Ge(111) terminated with 2/3 H and 1/3 Cl under +1% strain; LDA; grafting energy -0.188 eV per site; ionisation potential 5.21 eV; electron affinity 5.21 eV